Computed values

- In₂Ga₂P₃As in Cm, Pb at the In position (PbIn) (next to 4 P), substitution level 1/8: EV93 (remark: doubtful: the moment doesn't fit the electron count, so bands are partly filled on this k-mesh) calculated max. energy gap near EF 0.294 eV, calculated HOMO-LUMO gap 0.000 eV
- LaSbO₄ in C2/c: DD-PBE0 calculated max. energy gap near EF 4.875 eV, calculated HOMO-LUMO gap 4.875 eV
- CdI2-type SiS₂, Se at the Si position (SeSi), substitution level 1/9: HSE06+D3(BJ) calculated max. energy gap near EF 2.062 eV, calculated HOMO-LUMO gap 2.062 eV
- LaScB₂O₆ in R3̄, Sr at the La position (SrLa), substitution level 1/4: hybrid DFT (HSE06) calculated max. energy gap near EF 6.332 eV, calculated HOMO-LUMO gap 0.000 eV, net spin magnetisation per cell 1 μ_B, largest atomic spin magnetic moment 0.075 μ_B
- MgCd₅S₆ in P3m1, neutral Cd vacancy (VCd) (site 5 of 5), simulation box of 48 atoms: PBEsol+D3 calculated max. energy gap near EF 1.214 eV, calculated HOMO-LUMO gap 0.000 eV
- ilmenite-type ZnGeO3 in R-3, Fe substituting for Ge, 1 in 8: hybrid DFT (HSE06) (remark: doubtful: the run may have ended in a false, metastable or unconverged electronic or spin state) calculated max. energy gap near EF 2.493 eV, calculated HOMO-LUMO gap 0.000 eV
- Ga₃Al₄P₂As₅ in I4̄m2, Zn at the Al position (ZnAl) (next to 2 As and 2 P), substitution level 1/8: hybrid DFT (HSE06) calculated max. energy gap near EF 1.570 eV, calculated HOMO-LUMO gap 0.000 eV
- In₃Al₃As₄Sb₂ in P2, Zn at the In position (ZnIn) (next to 2 As and 2 Sb), substitution level 1/6: DFT (r2SCAN) calculated max. energy gap near EF 0.810 eV, calculated HOMO-LUMO gap 0.000 eV
- Pb2Sn8Se5Te5 in P1, neutral Te vacancy (site 3 of 5), 40-atom cell: hybrid DFT (HSE06) calculated max. energy gap near EF 0.374 eV, calculated HOMO-LUMO gap 0.374 eV
- AgGaBr₂I₂ in P1, neutral He at an interstitial site (Heᵢ), simulation box of 30 atoms: HISS calculated max. energy gap near EF 4.181 eV, calculated HOMO-LUMO gap 4.181 eV
- NaICl₂ in R3̄m: DD-PBE0 calculated max. energy gap near EF 3.597 eV, calculated HOMO-LUMO gap 3.597 eV
- BaSrAl4O8 in Imm2, neutral O vacancy (site 1 of 3), 28-atom cell: TM calculated max. energy gap near EF 3.194 eV, calculated HOMO-LUMO gap 3.194 eV
- Ti₂Pt₂GeSi in Pm: rev-vdW-DF2 calculated max. energy gap near EF 0.949 eV, calculated HOMO-LUMO gap 0.949 eV
- Fr₂ScTlBr₆ in Fm3̄m, I at the Br position (IBr), substitution level 1/24: HISS calculated max. energy gap near EF 4.773 eV, calculated HOMO-LUMO gap 4.773 eV
- RuSbP in Pmn2₁: B1WC calculated max. energy gap near EF 0.857 eV, calculated HOMO-LUMO gap 0.857 eV
- B-V₂O₅ in C2/c: hybrid DFT (HSE06) calculated max. energy gap near EF 2.777 eV, calculated HOMO-LUMO gap 2.777 eV [measured: V2O5 (Pmmn): band gap = 2.34 eV]
- Ba₂LaTaO₆ in R3̄, Pd at the Ta position (PdTa), substitution level 1/4: HISS calculated max. energy gap near EF 2.827 eV, net spin magnetisation per cell 1 μ_B, largest atomic spin magnetic moment 0.448 μ_B
- Ca₄IrO₆ in R3̄c, Sn at the Ir position (SnIr), substitution level 1/4: DFT (r2SCAN) calculated max. energy gap near EF 2.902 eV, calculated HOMO-LUMO gap 0.000 eV
- VSb₂Se₄ in C2/m: HISS calculated max. energy gap near EF 1.741 eV, calculated HOMO-LUMO gap 1.741 eV, largest atomic spin magnetic moment 2.715 μ_B
- LaBiO₄ in P2₁/c, F at the O position (FO) (site 4 of 4), substitution level 1/16: hybrid DFT (HSE06) (remark: doubtful: a missing or small moment may come from starting with too little spin, or none) calculated max. energy gap near EF 2.193 eV, calculated HOMO-LUMO gap 0.000 eV, net spin magnetisation per cell 0.000 μ_B, largest atomic spin magnetic moment 0.000 μ_B
- cubic Rb2TiF6 in Fm-3m, Cl substituting for F, 1 in 24: hybrid DFT (HSE06) calculated max. energy gap near EF 5.455 eV, calculated HOMO-LUMO gap 5.455 eV
- K3HWOS4 in Pmn21: MS-B86bl calculated max. energy gap near EF 2.674 eV, calculated HOMO-LUMO gap 2.674 eV
- CaV₂O₆ in C2/m: TPSS calculated max. energy gap near EF 2.937 eV, calculated HOMO-LUMO gap 2.937 eV
- MgInAlO₄ in Cm: hybrid DFT (HSE06) calculated max. energy gap near EF 4.077 eV, calculated HOMO-LUMO gap 4.077 eV